According to ωB97M-V//ωB97X-D3(BJ), the gas-phase dissociation SeH(vinyl)⁻ → Se(vinyl) + H⁻ (remark: not checked against measurements; the ion is at best metastable) has a dissociation energy at 0 K of 1.50 eV.
According to r2SCAN+rVV10, the reaction O-WCl4* + AlHMe2 → O-WHCl3* + AlMe2Cl (ligand swap with a co-reactant; following O-H* + WCl5 → O-WCl4* + HCl; the grafted W is bonded to one O and one OH of the surface) on α-cristobalite SiO2(101) with 4.9 single silanols per nm² (1.63 nm² cell) has a length of the new W-H bond in the product of 1.67 Å.
According to LAK ΔSCF on r2SCAN geometries, a metal with a share of the trapped electrons at interstitial H (charge -1; with two electrons trapped on metals) in amorphous-phase InGaZnO4 (remark: not checked against measurements; a learned potential made the glass; some sites may ionize in a larger cell; some sites include a lasting rearrangement of the glass; most sites are probably less stable than at charge +1) has a scatter (1σ) of the core-level Ga 2p binding-energy shift (over 18 sites where that is Ga) of 0.25 eV.
At the r2SCAN-D4//ωB97X-D3(BJ) level, the gas-phase dissociative ionization e⁻ + SiMe2(tBu) → SiMe(tBu) + CH3⁺ + 2 e⁻ (remark: not checked against measurements) shows a thermochemical threshold energy at 0 K of 12.99 eV.
According to optB88-vdW//r2SCAN+rVV10, the reaction HfCp2Me2 → Hf(C5H5)2Me* + Me* (HfCp2Me2 = bis(cyclopentadienyl)dimethylhafnium) on amorphous WO3 surface bearing 4.1 OH groups per square nanometer, a model of the native oxide on W metal (1.46 nm² supercell) (remark: not checked against measurements; one patch of a glass that a learned potential made) has a reaction energy (from the separated reactants to the adsorbed products) of -1.78 eV.
At the RPBE + harmonic transition-state theory on rescaled rev-vdW-DF2 geometries and vibrations level, inward diffusion of H at the Al/Rh-terminated RhAl(110) surface (the most weakly bound atom of an adsorbed layer of 10.6 H atoms/nm² (8 per cell), with the others left on the surface, from its most stable site on the surface to that up to 2.15 Å deep, no tunneling) (remark: not checked against measurements; rough, as the saddle is mainly a motion of other atoms) shows a log10 of the rate constant in s⁻¹ (200 °C) of 0.8, a log10 of the rate constant in s⁻¹ (300 °C) of 3.0 and a log10 of the rate constant in s⁻¹ (400 °C) of 4.5.
At the optB88-vdW//rev-vdW-DF2 level, the surface reaction cyclo[CH2CH2CH2CH2CH2](ads) → cyclo[CH2CH2CH2CH2CH](ads) + H(ads) on TiN(100) with mixed N/Ti termination (remark: the same calculation in rev-vdW-DF2 missed its lab check) shows an activation barrier from the adsorbed reactant of 1.45 eV and an energy of the transition state relative to the gas-phase reactant of 0.87 eV.
At the r2SCAN+rVV10 with HSE06 band edges level, B(Al) in B3 AlSb (each chemical potential set to the energy per atom of the pure element) (remark: not checked against measurements) shows a formation energy with Fermi level in mid gap of 2.08 eV and a most stable charge with Fermi level in mid gap of 0.00 e.
At the ωB97M-V//ωB97X-D3(BJ) level, gas-phase ion-pair production with cation rearrangement (e⁻ + CoH2F → CoH2⁺ + F⁻ + e⁻) (remark: not checked against measurements; unsure, as CCSD(T) disagrees; a ground state's spin is unsure; a species has a lower, rearranged form) shows a thermochemical threshold energy at 0 K of 7.25 eV.
At the RPBE + Boltzmann transport level, CaNi2Si2 (space group I4/mmm) (remark: the same calculation in r2SCAN missed its lab check) shows an electron mean free path at 295 K, as ρλ over the phonon-limited resistivity (along a) of 6.32 nm, an electron mean free path at 295 K, as ρλ over the phonon-limited resistivity (along c) of 8.97 nm, a current-weighted electron mean free path at 295 K (along a) of 6.92 nm and a current-weighted electron mean free path at 295 K (along c) of 9.43 nm.
At the harmonic transition-state theory on r2SCAN+rVV10//rev-vdW-DF2 level, the reaction O2* → 2 O* on Rh(111) precovered with 2.0 CH2CHCH2 per nm² (1.01 nm² cell) (remark: the same calculation in rev-vdW-DF2 missed its lab check on clean surfaces' barriers; any barrier to entering the layer is left out; the slab's lower magnetic state isn't used) shows a log10 of the reaction probability per collision from the gas (300 °C, if the layer doesn't block it) of 0.0.
At the PBEsol on HSE06 geometries level, the model's 19 Al atoms bonded to five O in the amorphous Al2O3 in a stack of Al2O3 on (0001) 4H-SiC (remark: atoms' shifts narrowly missed their lab check; one small model of the interface; the frozen core made Al's shifts 12% off in test molecules) shows a mean initial-state Al 2p binding-energy shift (relative to the mean line inside the amorphous Al2O3) of 0.00 eV, a lowest initial-state Al 2p binding-energy shift (relative to the mean line inside the amorphous Al2O3) of -0.95 eV and a highest initial-state Al 2p binding-energy shift (relative to the mean line inside the amorphous Al2O3) of 1.06 eV.
According to RPBE//rev-vdW-DF2, the reaction CH3N(CH2)CH3* → CH3N(CH)CH3* + H* on Ir(111) (remark: not checked against measurements) has a reaction energy (each species adsorbed separately) of -0.19 eV.
According to DD-RSH-CAM, Sb(Ga) in cubic GaP has an emission width at 300 K (electron capture at charge +2) of 0.33 eV.
At the r²SCAN level, the Σ11 (77-1)/(-5-57)[1-10] asymmetric tilt grain boundary in diamond-cubic Ge (remark: a lower structure may exist; may depend on the cell's size) shows a shortest Ge-Ge distance of 2.38 Å.
According to RPBE//rev-vdW-DF2, *HCOOH → *HCOO + *H on Mo(110) predosed with chlorine to 5.3 atoms nm⁻² (surface cell area 1.12 nm²) (remark: the barrier may be too high, as the path starts above the reactants' lowest state; the layer rearranges into a higher form than its reference, and a lower one may exist) has an energy of the transition state less that on the clean surface, both relative to the gas of 0.46 eV.
According to HSE, Fe(Si) in 4H-SiC (lowest-energy configuration for each charge state) (remark: not checked against measurements) has a change in formation energy at a hydrostatic volume change of -1.5% (charge -1, Fermi level at the valence band top) of 103 meV, a change in formation energy at a hydrostatic volume change of +1.5% (charge -1, Fermi level at the valence band top) of -102 meV, a change in formation energy at -2% biaxial strain in the (001) plane (charge -1, Fermi level at the valence band top) of 154 meV, a change in formation energy at +2% biaxial strain in the (001) plane (charge -1, Fermi level at the valence band top) of -353 meV, a change in formation energy at -1% strain under uniaxial stress along [100] in the most favourable orientation (charge -1, Fermi level at the valence band top) of -21 meV and a change in formation energy at +1% strain under uniaxial stress along [100] in the most favourable orientation (charge -1, Fermi level at the valence band top) of -88 meV.
At the PW6B95-D3(BJ)//ωB97X-D3(BJ) level, an intermediate of the gas-phase ligand exchange Co(CH2CHCH2)(CO)3 + AlCl3 → CoCl(CO)3 + Al(CH2CHCH2)Cl2 (singlet, with both the old and the new bonds) (remark: not checked against measurements) shows an enthalpy at 298 K relative to the separated reactants of -37.4 kJ/mol.
At the transition-state theory with Eckart tunneling on PBE0-D3(BJ)//ωB97X-D3(BJ) level, the gas-phase reaction Rh(acac)(COD) + SiH4 → RhH(SiH3)(acac)(COD) (acac: acetylacetonate, cod: 1,5-cyclooctadiene) (remark: the same calculation in ωB97M-V missed its lab check on rates; may be far slower at low pressure) shows a log10 of the rate constant in cm³ molecule⁻¹ s⁻¹ (100 °C, high-pressure limit) of -17.7, a log10 of the rate constant in cm³ molecule⁻¹ s⁻¹ (200 °C, high-pressure limit) of -16.8, a log10 of the rate constant in cm³ molecule⁻¹ s⁻¹ (300 °C, high-pressure limit) of -16.2 and a log10 of the rate constant in cm³ molecule⁻¹ s⁻¹ (400 °C, high-pressure limit) of -15.8.
At the r2SCAN+rVV10 level, a 180° ferroelectric domain wall lying in the (21-30) plane of wurtzite AlP (IDB*-type boundary kinked every 2½ cells, advancing by displacement of its kinks, biaxially strained by +3% in the plane normal to the polar axis) (remark: this method missed its lab check) shows an expansion across the wall of 7 pm.
According to ωB97M-V/SMD//B3LYP-D4, the aqueous cleavage of the Ga-O bond of Ga(OH)2(H2O)-OIn(OH)2(H2O) (a cluster model of an oxide of In, Ga, Zn or Sn, such as IGZO or ITO) by H2O2 (keeping its O-O bond) (with 3 extra explicit water molecules and 1 M etchant, route where the new group first attaches to the metal) (remark: this method missed its lab check; includes the metal's uptake of water; the metal may hold too few waters; forms with a further bridge, which can be much lower, were left out) has an electronic energy of the reactant complex relative to the separated reactants of -103.4 kJ/mol, an electronic energy of the first transition state relative to the separated reactants (Ga-O forms and H transfer) of -74.3 kJ/mol, an electronic energy of the intermediate relative to the separated reactants (with the bond whole and a new group other than water on the metal) of -100.4 kJ/mol, an electronic energy of the second transition state relative to the separated reactants (Ga-O breaks) of -66.9 kJ/mol and an electronic energy of the product complex relative to the separated reactants of -86.9 kJ/mol.
At the GGA-PBEsol level, P21/c-phase HfO2 with 6.25% of cation sites La, 6.25% of cation sites Sc and 3.12% of O sites vacant to compensate charge (stress-free, Hf28La2Sc2O62 SQS supercell, one configuration) (remark: not checked against measurements) shows a shortest edge of the pseudocubic cell of 5.139 Å, a middle edge of the pseudocubic cell of 5.191 Å and a longest edge of the pseudocubic cell of 5.280 Å.
At the GGA-PBEsol level, Zn0.67Mg0.33O constrained to the flat-layered hexagonal structure and containing 4.17% Na on a cation basis plus compensating V_O on 2.08% of the O sublattice (stress-free, Zn30Mg16Na2O47 SQS supercell, one configuration) (remark: the same calculation in HSE06 missed its lab check) shows a calculated band gap (counting any defect levels) of 1.1 eV.
According to optB86b-vdW on r2SCAN geometries, Co diffusion by exchange with a vacancy in RuAl (space group Pm-3m) (Ru-substitutional, in a pair with V_Ru, rich limits at Δμ_i = 0 or zero vacancy formation energy, whichever is reached first, without other compounds) (remark: the same calculation in r2SCAN missed its lab check; an upper bound; diffusion in real samples may be far faster) has an activation energy of diffusion with equilibrium vacancies (Ru-rich) of 3.85 eV and an activation energy of diffusion with equilibrium vacancies (Al-rich) of 2.59 eV.